Calculated properties

Calculations on a Ge dangling bond (backed by two Ge and one O) with added NH2 near the interface of Al2O3 on Ge(001) (0.8 Å into the Ge from interface 1, the upper (001) face of Ge against Al2O3) with HSE06 hybrid DFT (remark: one site in one model; the site was built around H, so may be tight; a lower structure may be missing; the passivant also bonds to other atoms; not checked against measurements) yield a NH₂ binding energy (positive = bound) vs. the free radical, charge state 0 before and after of 3.46 eV, a binding energy (positive if bound) relative to a free NH₂ radical, Fermi level at the VBM of Ge of 3.46 eV, a binding energy (positive if bound) relative to a free NH₂ radical, Fermi level at mid-gap of Ge of 3.23 eV and a NH₂-radical binding energy, positive if bound, Fermi level at the conduction-band bottom of Ge of 2.89 eV. Calculations on AlAs (F4̄3m) ([111] tensile test at a constant confining pressure of 8 GPa, other stresses relaxed, stress and strain measured from the hydrostatically compressed state) with r2SCAN meta-GGA yield a H(ε = 15%) − H(ε = 0) in tension of 212.1 meV atom⁻¹, a H(ε = 17.5%) − H(ε = 0) in tension of 280.3 meV atom⁻¹, a H(ε = 20%) − H(ε = 0) in tension of 353.3 meV atom⁻¹, a H(ε = 22.5%) − H(ε = 0) in tension of 428.4 meV atom⁻¹ and a H(ε = 25%) − H(ε = 0) in tension of 503.2 meV atom⁻¹. Calculations on Ru(acac)3(ads) → Ru(CH₃C(O)CHC(CH₂)O)(acac)2(ads) + H(ads) on Si-precovered Ru(101̄5) (5.9 Si/nm²) (1.69 nm² cell, acac: acetylacetonate) with rev-vdW-DF2 (remark: this method missed its lab check on clean surfaces' barriers; it binds differently on the clean surface) yield a TS energy shift, covered minus clean surface, gas-referenced of 3.62 eV. Calculations on a Zn atom (bonded to 4 O; 3.55 Å from the defect) at an O vacancy (charge +2; the missing O was bonded to 4 Zn; nearest metals Zn at 1.8 Å, Zn at 2.1 Å, Zn at 2.4 Å, Zn at 2.5 Å and Ga at 3.0 Å) in amorphous Ga-Zn oxide (Ga:Zn = 1:1) with r2SCAN meta-GGA (remark: not checked against measurements; a learned potential made the glass; without the cell's charged background, about 0.2 eV higher per unit of positive charge; with the core hole its sign may differ) yield an initial-state ΔBE(Zn 1s) vs. the Zn mean in the defect-free film of -0.06 eV and an initial-state Zn 1s core-level binding energy shift relative to the same atom in the defect-free structure of -0.05 eV. With r2SCAN+rVV10, we obtain for the 8-formula-unit CaTiO₃ perovskite supercell with 1 Ba substituted for Ca and 1 Hf for Ti (single stress-free SQS cell, P1) (remark: not checked against measurements) an average Ca–ligand bond length of 2.474 Å, a shortest Ca bond length of 2.285 Å, a Ca effective coordination number of 7.4, a maximum displacement of calcium atoms from their ideal sites of 0.52 Å, an average Ba–ligand bond length of 2.788 Å and a shortest Ba bond length of 2.612 Å. Calculations on a surface Si atom (bonded to O and 2 Si, and to C of the adsorbate; 1.4 Å below the adsorbate-free surface's top heavy atom) beside reacted NiCp2 (inserted into a surface Si-Si bond) on Si(100)-(2×1) slab with one OH at the same end of every dimer in a row and one H at the opposite end (coverage = 0.85/nm2) with HSE06 ΔSCF on r2SCAN+rVV10 geometries (remark: its lab check passed, but had no case like this; the surface is metastable, as it has a lower form; other products may be lower) yield a BE(Si 2p3/2) relative to E_vac of the surface prior to adsorption (single-line experimental calibration) of 104.73 eV and a ΔEB(Si 2p3/2) relative to the substrate line of 1.04 eV. Calculations on the reaction Ir(hfac)(CO)2(g) + 3/4 AlH3(N(CH3)3)(g) → Ir(s) + 3/4 AlH2(hfac)(g) + 1/2 CF3CHO(g) + 3/4 N(CH3)3(g) + 1/8 C2H4(g) + 2 CO(g) (hfac: hexafluoroacetylacetonate) with r2SCAN+rVV10//rev-vdW-DF2 (remark: this method missed its lab check, putting depositions too far uphill) yield a reaction energy from total electronic energies of 0.75 eV, a ΔG_rxn (200 °C, each gas at 1 bar) of -1.16 eV, a ΔG_rxn (300 °C, each gas at 1 bar) of -1.52 eV and a ΔG_rxn (400 °C, each gas at 1 bar) of -1.89 eV. With HSE06 hybrid DFT, we obtain for the Ta_Hf–Ca_Hf pair in monoclinic HfO₂ (P2₁/c) (charge -2, spin 1/2, about C1 symmetry, nucleus: Ta with 7 O at 1.96 to 2.26 Å, part of the defect and with the most spin) (remark: transition-metal guests' couplings missed their lab check; much of the isotropic part may be the PAW potential's error; the PAW potential made test molecules' isotropic parts too large; the orbital term is left out, and may be large; the isotropic part lacks core polarization; in a test radical the isotropic part was over 25% off the all-electron value) a tantalum-181 hyperfine A-tensor principal value closest to zero of -356 MHz, a principal ¹⁸¹Ta HFCC (second largest in magnitude) of -414 MHz and a ¹⁸¹Ta A-tensor principal component with the largest absolute value of -599 MHz. With r2SCAN with semicore states, we obtain for a Zn atom (bonded to 5 O at 1.94 to 2.48 Å) in amorphous phase of In-Ga-Zn-O with 1:4:1 cation stoichiometry (defect-free, melt-quenched sample 4) (remark: such values missed their lab check; a learned potential made the glass) a ⁶⁷Zn quadrupolar coupling constant C_Q of 22.9 MHz. Calculations on one He atom captured by the Ni monovacancy in AlNi₃ (Pm3̄m) with r2SCAN meta-GGA (remark: not checked against measurements; run without spin, though r2SCAN would give the crystal moments) yield a common logarithm of the vacancy content per matrix atom that puts half of the He in He–vacancy complexes at 100 °C of -30.4, a common logarithm of the vacancy content per matrix atom that puts half of the He in He–vacancy complexes at 400 °C of -16.8 and a common logarithm of the vacancy content per matrix atom that puts half of the He in He–vacancy complexes at 800 °C of -10.5. With DFT (PBEsol), we obtain for Hf₀.₅Zr₀.₅O₂ (Pca2₁) (-3% biaxially strained (101) film, disorder represented by a single Hf₁₆Zr₁₆O₆₄ SQS, concerted polarization flip, polar and spacer layers exchanging roles) (remark: the same calculation in r2SCAN+rVV10 missed its lab check; probably an upper bound; real films switch at far lower fields) a forward intrinsic coercive field (maximum-slope estimate from the switching path) of 16.7 MV/cm and an intrinsic coercive field from the maximum slope of the switching path, backward of 13.2 MV/cm. With rev-vdW-DF2, we obtain for the band of the O-H stretch of hydrogen-bonded OH bonded to Si (one mode per cell) at the reacting site before the step O-H* + O-Ru(EtCp)* → (O)2Ru* + EtCpH (earlier: Ru(EtCp)(dmpd) binds at O-H and loses dmpd as Hdmpd; dmpd = 2,4-dimethylpentadienyl) on SiO₂ (amorphous, surface OH: 4.1 nm⁻²) (supercell cross-section 1.5 nm²) (remark: one small patch, and a learned potential made the glass) an average length of the stretching bonds of 1.028 Å. With RPBE//r2SCAN+rVV10, we obtain for the etch step COF2(g) → COF (on 1 P) + F (on 1 Ga) (COF2 breaking its C-F bond) on clean GaP(110) (1.25 nm^2 surface supercell) (remark: not checked against measurements; the path starts from an adduct; the saddle covers only a later part of the step) an activation energy from the adsorbed state of 0.09 eV, a transition state energy with respect to the separated reactants of 0.18 eV and an overall activation energy, taken as the largest climb from any state to a later one of 0.18 eV. Calculations on the aqueous cleavage of the Si-C bond of SiF3-CH2NH2 (a cluster model of a low-k film, as made or after a plasma) by OH⁻ (3 further explicit waters, etchant at 1 mol/L, associative path) with ωB97M-V/SMD//B3LYP-D4 (remark: this method missed its lab check) yield a Gibbs free energy barrier at 25 °C (largest rise from the reactants or any preceding minimum) of 108.7 kJ mol⁻¹, a base-10 logarithm of the per-bond Eyring rate in s⁻¹ at 25 °C and an etchant concentration of 1 mol L⁻¹ of -6.2 and a common logarithm of the per-bond second-order rate constant k2 in L mol⁻¹ s⁻¹ (Eyring theory, 25 °C, infinite dilution) of 5.3. Calculations on the 1st TS of In-O scission in In₂O₃ wet etching (etchant HCl, water solvent, cluster model InCl₂(H₂O)-OIn(OH)₂(H₂O)) (3 further explicit waters, etchant at 1 mol/L, its parts already together, a path on which the metal first binds the new group; at this point: In-Cl forms) with B3LYP-D4/C-PCM yield a r(In–O_leaving) of 2.152 Å, an unsigned wavenumber of the imaginary mode of 69 cm⁻¹, a d(In–Cl) of the forming bond of 3.146 Å and a forming bond–leaving group bond angle of 77 degrees. With HISS + transition-state theory with r2SCAN prefactors, we obtain for amorphous indium gallium oxide (In:Ga = 1:1 in atomic ratio) with interstitial hydrogen (180-atom supercell, sample 1) (remark: a learned potential made the glass; the activation energy is too high, to judge by measurements) a log10 of the frequency factor D0 for diffusion in cm²/s, charge +1, 100–400 °C of 0.2.